| formula | space group | functional | result |
|---|---|---|---|
| TlSn2Br6 | C2/m | r²SCAN+rVV10 | density of states at the Fermi level with spin-orbit coupling 0.13 per eV per atom |
| Cu8Au3 | C2/m | r²SCAN | density of states at the Fermi level with spin-orbit coupling 0.28 per eV per atom |
| MnIr5Zn2B2 | P4/mbm | r²SCAN | density of states at the Fermi level with spin-orbit coupling 0.27 per eV per atom; spin-orbit-corrected cohesive energy E_coh 5.30 eV/atom |
| Y2Au4Al | R-3m | r²SCAN | density of states at the Fermi level with spin-orbit coupling 0.43 per eV per atom |
| Ta5Nb4Pt | P4/mmm | r²SCAN | density of states at the Fermi level with spin-orbit coupling 1.05 per eV per atom; spin-orbit-corrected cohesive energy E_coh 6.96 eV/atom |
| Bi2Sn5S8 | P-3m1 | r²SCAN+rVV10 | density of states at the Fermi level with spin-orbit coupling 0.06 per eV per atom |
| MgRh2Sn | P4/mmm | r²SCAN | density of states at the Fermi level with spin-orbit coupling 0.26 per eV per atom |
| Hf3Cu4Si4 | Immm | r²SCAN | density of states at the Fermi level with spin-orbit coupling 0.40 per eV per atom; spin-orbit-corrected cohesive energy E_coh 5.28 eV/atom |